Calculated properties

r2SCAN+rVV10 predicts that a gain peak (mostly the O-H stretch of OH bonded to three La) in the infrared difference spectrum (after less before, reacting groups only, field normal to the surface, 20 cm-1 line width) of the step O-H* + O-HfCl3* → (O)2HfCl2* + HCl (earlier: HfCl4 binds at O-H and loses Cl as HCl) on hydroxylated (0001) surface of hexagonal La2O3 with 10.0 OH groups per square nanometer (lateral cell size 1.2 nm²) (remark: not checked against measurements; one of several forms of this termination; the product may have lower forms) has an increase in I_IR per cell, reported as one line of the same peak amplitude of 21 km/mol.